Formula	Symmetry	System	Functional	Remark	Result
clean Cu(111)	-	reaction Hf(NO3)4 → HfN4O12* (with its ring open) at a full inhibitor layer of aniline (bound by aniline → C6H6N* + ½ H2; 5.4 per nm²), less one molecule per cell,, cell footprint 1.48 nm², gas pressure set to 10 Pa	transition-state theory on optB88-vdW//r2SCAN+rVV10	not checked against measurements; from a constrained structure, not a true saddle; the top may be a constrained point on the way into the layer; with estimated vibrations	Arrhenius parameter Ea for the rate constant from the adsorbed state at 250 °C 2.01 eV; log10 of the surface reaction rate constant relative to the adsorbed state, k in s⁻¹, T = 250 °C -6.0; log10 of the reverse rate constant in s⁻¹ at 250 °C -4.0; log10 of the site-normalized forward reaction rate in s⁻¹ at 250 °C, treating the reaction as irreversible -14.4
methylated amorphous SiO2 (a model of SiOCH), with 2.8 Si-CH3 and 1.4 OH per nm², carrying the product of O-H* + Ru(EtCp)(dmpd) → O-Ru(EtCp)* + Hdmpd	-	reaction Ru(EtCp)* + H2 → RuH* + EtCpH, cell footprint 1.45 nm², gas pressure set to 10 Pa	transition-state theory on ωB97M-V//r2SCAN+rVV10	not checked against measurements; from a constrained structure, not a true saddle; one patch of a glass that a learned potential made; the precursor's own reaction is doubtful; the slab may have a lower form; with estimated vibrations	log10 of the surface reaction rate constant relative to the adsorbed state, k in s⁻¹, T = 250 °C 4.5
an O vacancy holding one H in amorphous InGaZnO4 (cooled at 3 K/ps)	-	-	HSE06 hybrid DFT	a learned potential made the glass; not checked against measurements; in r2SCAN it would probably ionise first at some sites	lowest single-hop barrier, standard deviation over sites (q = +1, H moves among the metals) 0.71 eV; standard deviation over sites of the lowest single-hop barrier, charge +1, from H on metal to a hydroxyl 0.28 eV
clean Si(001)-2×1, with its top two layers of Ge	-	neutral P atom on Si's site, 2.36 nm² cell	RPBE//r2SCAN+rVV10	r2SCAN+rVV10 missed its lab check; may include the trapping of the dopant's carrier	E_seg(9→3), inter-row site, negative = favourable -0.16 eV; ΔE(9→3) under a dimer row, negative when favorable -0.55 eV; E_seg(9→4), inter-row site, negative = favourable -0.15 eV; E_seg, 9th → 4th layer, under a dimer row (negative if favorable) -0.34 eV; layer-9-to-layer-6 segregation energy, negative values favour segregation -0.16 eV
Ir (iridium)	Fm3̄m	glide on (111) with slip vector 1/2[11̄0]	r2SCAN meta-GGA	not checked against measurements	γ_usf, relaxed parallel as well as perpendicular to the slip plane 724 mJ/m²; fractional slip displacement at the energy maximum, with lateral as well as normal relaxation 0.3
N₂ on the Si-terminated (111) surface of NiSi₂	-	-	detailed balance with unit sticking on optB88-vdW//rev-vdW-DF2	the same calculation in rev-vdW-DF2 missed its lab check on binding energies	base-10 logarithm of the desorption rate constant in s⁻¹ at 200 °C 12.1; base-10 logarithm of the desorption rate constant in s⁻¹ at 300 °C 12.1; base-10 logarithm of the desorption rate constant in s⁻¹ at 400 °C 12.2
bare Mo(110)	-	reaction Hf(NMe2)4 → C8H23HfN4* + H* (by C-H scission; Hf(NMe2)4 = tetrakis(dimethylamido)hafnium) at a full inhibitor layer of trimethoxy(propyl)silane (bound by Si(nPr)(OMe)3 → SiC5H13O2* + CH2O* + ½ H2; 2.0 per nm²), 1.54 nm² cell, gas at 10 Pa	transition-state theory on optB88-vdW//r2SCAN+rVV10	not checked against measurements; the inhibitors move aside, over an unknown barrier; with estimated vibrations	Arrhenius parameter Ea for the rate constant from the adsorbed state at 250 °C 1.04 eV; log10 of the surface reaction rate constant relative to the adsorbed state, k in s⁻¹, T = 250 °C -0.9; log10 of the reverse rate constant in s⁻¹ at 250 °C 3.1; lg of the reactive collision probability at the surface at 250 °C -11.6
gas-phase ion-pair formation e⁻ + TiEtCl2 → TiEtCl⁺ + Cl⁻ + e⁻	-	-	PBE0-D3(BJ)//ωB97X-D3(BJ)	not checked against measurements	thermodynamic threshold (T = 0 K) 8.06 eV
gaseous SnCl2(dmae)	-	name: dichloro(2-dimethylaminoethoxo)tin	ωB97M-V//ωB97X-D3(BJ)	not checked against measurements	adiabatic electron affinity Eea 3.06 eV
clean In₂O₃(111) surface of the bixbyite phase	-	reaction In* + 3 Hacac(g) → In vacancy holding 3 H + In(acac)3(g) at a top In atom (originally bonded to 5 O), surface area of 1.78 nm² per cell	ωB97M-V//r2SCAN+rVV10	r2SCAN+rVV10 missed its lab check on which materials etch	net reaction energy per atom removed -1.20 eV
isolated Pt atom on Ru(0001) precovered with 1 ML of fcc-site H	-	-	r2SCAN+rVV10	this method missed its lab check on metal adatoms; a lower site may have been missed; one such structure, met by chance	adsorption energy relative to the gas-phase atom after incorporation into or restructuring of the surface -4.665 eV
amorphous phase of ZrO₂	-	reaction Zr-O + NH3 → Zr-NH2 + H-O of one molecule with one Zr-O bond, attack on Zr bonded to 6 O, cleaving one typical 2.04 Å bond to O that links 3 Zr, at 106° and 142° to that bond	rev-vdW-DF2 on r2SCAN+rVV10 geometries	the same calculation in r2SCAN+rVV10 missed its lab check on reaction energies; a learned potential made the glass; other bonds change too; the search is unsure in glasses with a metal; the molecule splits at another bond first; the attacked bond doesn't fully break	ΔE_rxn (vs. free molecule + empty glass, negative = favourable) 1.93 eV
α-Al2O3	R-3c	Er on Al's site	r2SCAN meta-GGA	-	number of unpaired electrons outside 4f shells in charge state +1 1; number of unpaired electrons outside 4f shells in charge state 0 0.0
AlFI₂ → AlI₂ + F (gas phase)	-	-	CCSD(T)//ωB97X-D3(BJ)	not checked against measurements	BDE(0 K) 6.51 eV
polar orthorhombic (Pca21) Hf0.5Zr0.5O2 with Ca on 6.25% of the cation sites and W on 6.25% of the cation sites	-	stress-free, one quasi-random Hf14Zr14Ca2W2O64 cell, single domain, axis 1 the long one and 3 along the polarization as counted from fluorite	r2SCAN+rVV10	not checked against measurements	C44 86 GPa; C55 85 GPa; C66 122 GPa
ZrRuSi	P6̄2m	r2SCAN-optimized geometry	DFT (PBEsol)	-	ballistic conductance per unit area across the (0001) plane 0.800 ×10¹⁵ S/m²; ballistic conductance per unit area across the (101̄0) plane 0.233 ×10¹⁵ S/m²; ballistic conductance per unit area across the (112̄0) plane 0.230 ×10¹⁵ S/m²; ballistic conductance per unit area across the (101̄1) plane 0.711 ×10¹⁵ S/m²